First-principles data

We ran r2SCAN on triclinic Na3LiWO5 (P-1) and found that its formation energy from the elements is -2.23 eV atom⁻¹.
When Rh3Sn4 (R-3m) is calculated with SOGGA (remark: doubtful: it includes the strain energy of another functional's geometry), the formation energy from the elements is -0.43 eV atom⁻¹.
When Al4SnGeTe2 (I-4) is calculated with BEEF-vdW, the formation energy from the elements is -0.13 eV atom⁻¹.
We ran optPBE-vdW on monoclinic MnFe4PtNi2 (Cm) (remark: doubtful: it includes the strain energy of another functional's geometry) and found that its formation energy from the elements is 0.02 eV atom⁻¹.
We ran PET-OMat-S (machine-learned potential) on NbCoGe (Pnma) and found that its formation energy from the elements is -0.46 eV atom⁻¹.
We ran PET-MAD-S 1.6 (machine-learned potential) on triclinic Rb2In2PoTe (P-1) and found that its formation energy from the elements is -0.79 eV atom⁻¹.
When monoclinic ScCl2Br (C2/m) is calculated with SCAN (remark: doubtful: it includes the strain energy of another functional's geometry), the formation energy from the elements is -2.37 eV atom⁻¹.
We ran r2SCAN on triclinic Al4B2N2AsP3 (P1) and found that its formation energy from the elements is -0.65 eV atom⁻¹.